rutile TiO2 with 1 Zn substituting for Ti and 1 Zn interstitial per 8 formula units, lowest-energy configuration found, relaxed at zero stress, space group Cm, ideal rutile axes a ≤ b, single domain, clamped, 0 K; LDA (remark: the same calculation in r2SCAN+rVV10 missed its lab check; functionals give different forms of the rutile cell; functionals disagree on whether it's polar; the relaxation didn't fully converge; undoped rutile TiO2 comes out much too soft); large-signal εr (E ∥ c, ±1 MV/cm): 109; induced polarization ΔPc (E ∥ c, 1 MV/cm): 9.55 μC/cm2; volumetric capacitive energy density at 1 MV cm⁻¹ along c: 4.77 J/cm³
coherent periodic TiO2/GeO2 multilayer in the anatase structure with (100)-oriented layers, 2 and 1 cation planes in turn, stress-free, space group Imma, the ideal anatase cell's axes, single domain at 0 K and fixed strain; LDA (remark: the same calculation in r2SCAN+rVV10 missed its lab check); mean out-of-plane relative permittivity over a field sweep of ±1 MV cm⁻¹: 29.2; dielectric polarisation induced along the layer normal by a 1 MV cm⁻¹ field: 2.50 μC/cm2; out-of-plane ESD at 1 MV/cm: 1.24 J/cm³
BaTiO3-based perovskite alloy with 4 Nd on the Ba sublattice and 4 Al on the Ti sublattice per 8 formula units, one SQS, stress-free, space group Cc, pseudocubic axes a ≤ b ≤ c, single domain at 0 K and fixed strain; r2SCAN+rVV10 with PBEsol's Born charges and ε∞ (remark: this method missed its lab check); large-signal εr (E ∥ c, ±1 MV/cm): 74.1; field-induced polarisation along c at 1 MV/cm, stiffer sense: 6.09 μC/cm2; energy storage density at 1 MV/cm in the stiffer direction along the c axis: 2.94 J/cm³; change in c-axis polarization on applying 1 MV/cm along c with the softer polarity: 6.85 μC/cm2; volumetric energy density stored on charging to 1 MV/cm along c with the softer bias polarity: 3.45 J/cm³
halite-structure MgO with 2 Ti and 2 vacancies on the Mg sublattice per 16 formula units, lowest-energy arrangement found, stress-free relaxation, SG C2/m, pseudocubic axes chosen so a ≤ b ≤ c, single domain at 0 K with strain fixed; r2SCAN+rVV10 with PBEsol's Born charges and ε∞ (remark: not checked against measurements; r2SCAN+rVV10 misses the rise in permittivity seen in real (Be,Mg)O films); large-signal εr (E ∥ a, ±1 MV/cm): 17.9; Pa(1 MV/cm) − Pa(0): 1.50 μC/cm2; Wst (1 MV/cm, E ∥ a): 0.75 J/cm³